At the r²SCAN+rVV10 level, the reaction HBr(g) → Br(surface) + 1/2 H2(g) on initially clean Al(111) after adsorption of 10.9 Br atoms per nm² (periodic surface cell, 0.83 nm² in area) (remark: this method missed its lab check; a rebuilt layer, which a real surface needn't reach) shows a mean reaction energy (from zero up to this coverage) of -1.39 eV.

According to one-shot HSE06 on r²SCAN+rVV10 orbitals and geometries, a freestanding (001)-oriented antipolar Pbca HfO₂ thin film with a thickness of 6 cation layers (reference cell for hkl: 10.0 × 5.2 × 5.0 Å, adsorbate loading per face: 2 H₂O per 52 Å²) (remark: the same calculation in r2SCAN+rVV10 missed its lab check) has a surface energy (mean of both faces, relative to the crystal and free H2O at 0 K) of 0.70 J/m2 and an energy change from the bare film (per H2O taken up, negative if favorable) of -1.710 eV.

According to B3LYP-D4/C-PCM, the intermediate in the aqueous cleavage of the Ge-S bond of Ge(OH)3-SGeH3 (a cluster model of sulfur-passivated germanium) by acid hydrolysis with H3O⁺ (3 further explicit waters, etchant at 1 mol/L, associative path; at this point: adduct) has a Ge-S distance (bond to the leaving group) of 2.691 Å.

According to scalar-relativistic MP2, an isolated pair of neutral Li and Pd atoms (lowest electronic state found, relative to the separate atoms) (remark: not checked against measurements) has an interaction energy (0.35 Å apart) of 818.3 eV, an interaction energy (0.4 Å apart) of 572.6 eV, an interaction energy (0.45 Å apart) of 409.8 eV, an interaction energy (0.5 Å apart) of 299.9 eV, an interaction energy (0.6 Å apart) of 170.6 eV and an interaction energy (0.7 Å apart) of 102.3 eV.

According to LAK on r²SCAN geometries, an O atom (bonded to 2 Ga and 1 Zn; 3.22 Å from the defect) at interstitial H (charge +1; as a hydroxyl; nearest metals In at 2.6 Å, In at 2.6 Å, Zn at 3.7 Å, Zn at 3.7 Å and Zn at 3.8 Å) in low-density a-InGaZnO₄ model with ρ = 4.75 g·cm⁻³ (remark: such values missed their lab check; a learned potential made the glass) has a quadrupole coupling C_Q of ¹⁷O of -4.49 MHz.

At the r²SCAN-D4//ωB97X-D3(BJ) level, dissociative electron attachment to gas-phase ZrClBr yielding Cl⁻ and ZrBr (remark: not checked against measurements; a ground state's spin is unsure) shows a thermochemical threshold energy at 0 K of 1.70 eV.

At the PBEsol on rescaled r²SCAN geometries level, the bound vacancy–nitrogen pair in Nb (space group Im-3m) (remark: not checked against measurements) shows a log10 of the vacancies per host atom needed to trap half of the N (100 °C) of -5.0, a log10 of the vacancies per host atom needed to trap half of the N (400 °C) of -3.2 and a log10 of the vacancies per host atom needed to trap half of the N (800 °C) of -2.3.

At the r²SCAN-D4//ωB97X-D3(BJ) level, the gas-phase ligand-exchange reaction MoF₆ + BCl₃ → MoClF₅ + BCl₂F (remark: not checked against measurements) shows a reaction enthalpy at 298 K of -32.4 kJ/mol.

At the HSE06 on r²SCAN geometries level, an O atom (bonded to 3 In and 1 Ga; 2.68 Å from the defect) at interstitial H (charge +1; as a hydroxyl; nearest metals Ga at 2.3 Å, Ga at 2.3 Å, Ga at 2.5 Å, Ga at 2.9 Å and In at 3.2 Å) in amorphous In-Ga mixed oxide with a molar In-to-Ga ratio of 1:1 (remark: such values missed their lab check; a learned potential made the glass) shows a quadrupole coupling C_Q of ¹⁷O of -2.84 MHz.

At the RPBE//rev-vdW-DF2 level, the reaction C2H4* → 2 CH2* on Al-terminated RuAl(100) shows an activation barrier from the adsorbed reactant of 2.22 eV and an energy of the transition state relative to the gas-phase reactant of 1.72 eV.

At the HSE06 on r²SCAN geometries level, an O atom (bonded to 3 In at 2.06 to 2.18 Å) in a-In–Ga–Zn–O with cation ratio In:Ga:Zn = 10:1:1 (non-defective cell, melt-quench realization 3) (remark: such values missed their lab check; a learned potential made the glass; the sign means little, as η is near 1) shows a quadrupole coupling C_Q of ¹⁷O of 4.77 MHz.

At the transition-state theory on rev-vdW-DF2//r²SCAN+rVV10 level, the reaction O-H* + TiCl4 → O-TiCl3* + HCl on OH-terminated amorphous TiO₂ (4.1 OH nm⁻²) (1.46 nm² supercell, gas pressure 10 Pa) (remark: not checked against measurements; one patch of a glass that a learned potential made) shows a Arrhenius activation energy of desorption of the gaseous product (250 °C) of 0.30 eV and a log10 of the rate constant of desorption of the gaseous product in s⁻¹ (250 °C) of 12.3.

At the rev-vdW-DF2//r²SCAN+rVV10 level, MoO2Cl2 adsorbed on a full inhibitor layer of butylphosphonic acid (bound by BuPO3H2 + OH* → PC4H10O3* + H2O; 4.7 per nm²), less one molecule per cell, on amorphous Ta2O5 with 4.7 OH per nm² (1.27 nm² cell) (remark: not checked against measurements; one patch of a glass that a learned potential made; the reference layer relaxed to a lower form; the slab has a lower form) shows a molecular adsorption energy (negative if bound) of -1.00 eV.

According to r²SCAN-D4//ωB97X-D3(BJ), the gas-phase protolysis Ir(EtCp)(cod) + CH3OH → Ir(CH3O)(cod) + EtCpH (EtCpH: 1-ethylcyclopentadiene, cod: 1,5-cyclooctadiene) (remark: the same calculation in ωB97M-V missed its lab check on activation energies; the saddle lies below the separated products; part of the path wasn't followed, so the barrier may be higher) has an activation enthalpy at 298 K (from separated reactants, singlet path) of 70.3 kJ/mol.

According to rev-vdW-DF2//r²SCAN+rVV10, a full inhibitor layer of ethanethiol (bound by EtSH → C2H5S* + ½ H2) on clean Cu(111) surface (in-plane cell area 1.48 nm², areal density of 6.1 molecules/nm²) (remark: r2SCAN+rVV10 missed its lab check on layers' densities and losses) has a mean reaction energy per molecule of -1.13 eV and a reaction energy of putting back the most weakly held molecule of -1.22 eV.

According to RPBE//rev-vdW-DF2, the reaction Ru(CH2CHCH2)2(cod)(g) + 3 CH3CH(CH3)OH(g) → Ru(s) + 3 CH3C(CH3)O(g) + 14/3 CH3CHCH2(g) (cod: 1,5-cyclooctadiene) (remark: this method missed its lab check, putting depositions too far uphill) has an electronic reaction energy of -1.18 eV, a reaction free energy with each gas at 1 bar (200 °C) of -5.51 eV, a reaction free energy with each gas at 1 bar (300 °C) of -6.33 eV and a reaction free energy with each gas at 1 bar (400 °C) of -7.13 eV.

According to transition-state theory on r²SCAN+rVV10, the reaction Si2H6(g) → SiH3* + SiH3* (dissociative adsorption) at the two atoms of one dimer (bare Si and bare Si) on Si(001)-(2×1):H with one Ga atom in the nearest like top-layer position not directly bonded to the reaction site, which is itself not part of the H coverage (Ga site unoccupied by H, 2.36 nm² periodic cell) (remark: this method missed its lab check on barriers) has a log10 of the rate of crossing the barrier in s⁻¹ (from the gas at 1 Torr, per free site, 400 °C) of 1.4, a log10 of the rate of crossing the barrier in s⁻¹ (from the gas at 1 Torr, per free site, 600 °C) of 1.6, a log10 of the rate of crossing the barrier in s⁻¹ (from the gas at 1 Torr, per free site, 800 °C) of 1.8, a log10 of the rate of crossing the barrier in s⁻¹ (from the gas at 1 Torr, per free site, 1000 °C) of 1.9, a log10 of the rate constant of crossing the barrier in s⁻¹ (from the adsorbed state, 400 °C) of 8.0 and a log10 of the rate constant of crossing the barrier in s⁻¹ (from the adsorbed state, 600 °C) of 9.0.

At the PBE0-D3(BJ)//ωB97X-D3(BJ) level, the loss of CF₃ from SnH₂(CF₃) to give SnH₂ in the gas phase (remark: not checked against measurements) shows a bond dissociation energy at 0 K of 1.62 eV.

At the PBEsol ΔSCF on r²SCAN+rVV10 geometries level, an N atom (in C4H12NSi; bonded to 2 C and Si; accepting an H bond from O) of the adsorbed product of the step O-H* + SiMe2(NMe2)2 → O-SiMe2(NMe2)* + HNMe2 on α-cristobalite SiO2(101) with 4.9 single silanols per nm² (coverage 0.61 per nm²) (remark: not checked against measurements; the product may have lower forms) shows a core-level N 1s binding-energy shift (relative to N bonded to 2 C and Si in gaseous SiMe2(NMe2)2) of 0.90 eV.

According to r2SCAN, an O atom (bonded to 4 Zn; 3.89 Å from the defect) at an O vacancy (charge 0; the missing O was bonded to 2 In and 2 Zn; nearest metals In at 1.7 Å, Zn at 2.3 Å, In at 2.5 Å, Zn at 2.6 Å and Zn at 3.1 Å) in amorphous In-Zn oxide (In:Zn = 1:3) (remark: not checked against measurements; a learned potential made the glass; it may ionize in a larger cell; includes a lasting rearrangement of the glass; with the core hole its sign may differ) has an initial-state O 1s binding-energy shift (relative to its element's mean in the defect-free film) of -0.38 eV and an initial-state O 1s binding-energy shift (relative to the same atom without the defect) of -0.22 eV.

At the transition-state theory on rev-vdW-DF2//r²SCAN+rVV10 level, the reaction Mo(PhEt)2 → C16H19Mo* + H* (by C-H scission, on the surface's metal atoms; Mo(PhEt)2 = bis(ethylbenzene)molybdenum) at a full inhibitor layer of bis(dimethylamino)dimethylsilane (bound by SiMe2(NMe2)2 → SiC4H12N* + C2H6N*; 1.1 per nm²), less one molecule per cell, on bare TiN(100) surface (1.78 nm² supercell, gas pressure 10 Pa) (remark: not checked against measurements; from a constrained structure, not a true saddle; with estimated vibrations) shows a log10 of the rate constant of the reaction from the adsorbed state in s⁻¹ (250 °C) of 3.9.

At the r²SCAN+rVV10 level, the reaction Si-C + H2 → Si-H + H-C of one molecule with one Si-C bond in silicon oxycarbide (amorphous, 9 at% C, 0 at% H, model formula Si₄₂C₁₀O₆₄) (at one 1.98 Å bond picked for a low transition state and for a low product, with the attacked Si bonded to 3 O and 1 C, and the leaving C to 4 Si at angles of 108°, 108° and 120° to the bond, in the product) (remark: the glass is a bond-switching model) shows a distance from the attacked Si to the leaving C of 3.85 Å, a distance from the attacked Si to the molecule's attacking H of 1.45 Å, a distance from the molecule's attacking H to the transferred H of 3.79 Å and a distance from the leaving C to the transferred H of 1.10 Å.

According to r2SCAN, Ta₃₉Al₁₄N₄₇, amorphous phase (no spin polarization, coordination shell cut off at Σr_cov + 0.45 Å) (remark: a learned potential made the glass) has a mean number of Al neighbours of Al of 1.04, a mean number of N neighbours of Al of 3.17, a mean number of Ta neighbours of Al of 4.94, a mean number of Al neighbours of N of 0.97, a mean number of Ta neighbours of N of 3.74 and a mean number of Al neighbours of Ta of 1.80.

At the a collision-limit estimate on ωB97M-V//PBE0-D3(BJ) level, the gas-phase reaction AlMe2Cl(AsH3) → AlMe2Cl + AsH3 (remark: not checked against measurements; at the collision or kT/h limit) shows a log10 of an upper bound on the high-pressure rate constant in s⁻¹ (200 °C) of 13.0.

According to rev-vdW-DF2//r²SCAN+rVV10, SiMe2Cl2 adsorbed on Si(100)-(2×1), with one H on each dimer atom (associative (non-dissociative) adsorption at 0.85 nm⁻²) (remark: not checked against measurements) has an adsorption energy (negative if bound) of -0.32 eV.

At the r²SCAN+rVV10 level, initially bare InP(110), after adsorbing 8.2 H per nm² (1.47 nm² cell) (remark: this method missed its lab check on level shifts) shows a shift of the vacuum level from the unmodified surface (against the potential deep in the slab) of -0.18 eV.

At the RPBE//PBE0-D3(BJ) level, the gas-phase reaction MoO2(acac)2 → MoO(acac)2 + O (acac: acetylacetonate) (remark: not checked against measurements; a ground state's spin is unsure) shows a reaction enthalpy at 298 K of 561.3 kJ/mol.

According to binary-encounter-Bethe (BEB) theory on Hartree-Fock orbitals with an ωB97M-V threshold, gaseous ZrOF (name: fluorooxozirconium) (remark: not checked against measurements; Hartree-Fock's electronic state may differ from DFT's) has a total electron-impact ionization cross section at 50 eV of 6.21 Å², a total electron-impact ionization cross section at 70 eV of 6.68 Å², a total electron-impact ionization cross section at 100 eV of 6.69 Å², a total electron-impact ionization cross section at 200 eV of 5.64 Å², a total electron-impact ionization cross section at 500 eV of 3.51 Å² and a total electron-impact ionization cross section at 1000 eV of 2.19 Å².

At the ωB97M-V/SMD//B3LYP-D4 with no outer waters level, the aqueous half-reaction [VO(H2O)5]²⁺ + H⁺ + e⁻ ⇌ [V(OH)(H2O)5]²⁺ (remark: this method missed its lab check; the method's mean absolute error on like measurements is 0.49 V) shows a standard reduction potential vs SHE of 0.68 V.

At the r²SCAN+rVV10 level, cadmium-doped Hf₀.₅Zr₀.₅O₂ in the polar Pca2_1 phase, Cd on 6.25% of cation sites with compensating V_O on 3.12% of O sites (zero external stress, single Hf₁₅Zr₁₅Cd₂O₆₂ SQS cell, concerted ferroelectric switching via tetragonal geometry) (remark: this method missed its lab check; real films switch at far lower fields) shows an intrinsic coercive field from the path's steepest slope (forward) of 10.4 MV/cm and an intrinsic coercive field from the path's steepest slope (backward) of 5.6 MV/cm.

At the r2SCAN level, P migration by the interstitial mechanism in CaF2 (space group Fm-3m) (path: the lowest for long-range travel within one plane, charge -1) (remark: a rival form or path lies close; not checked against measurements) shows a migration barrier at a hydrostatic volume change of +1.5% of 0.209 eV and a migration barrier at -1% strain under uniaxial stress along [110] in the most favourable orientation of 0.155 eV.

According to ωB97M-V//r²SCAN+rVV10, TiF₄(ads) on surface-fluorinated α-phase Al₂O₃(0001) with 15.3 bridging F per 100 Å² (associative (non-dissociative) adsorption at 0.73 nm⁻²) (remark: not checked against measurements) has an adsorption energy (negative if bound) of -0.27 eV.